DD-PBE0 on HSE06 geometries predicts that a Nb atom occupying a Hf lattice site next to a Si atom occupying a Hf lattice site in monoclinic hafnia (charge 0, spin 1/2, about C1 symmetry, nucleus: Hf with 7 O at 2.06 to 2.24 Å, 3.42 Å from the atom with the most spin) (remark: hardly checked against measurements for such a metal; the isotropic part lacks core polarization) has an A_iso(¹⁷⁷Hf) of 20.3 MHz and a ¹⁷⁷Hf anisotropic hyperfine parameter b (A∥ = a + 2b) of -0.43 MHz.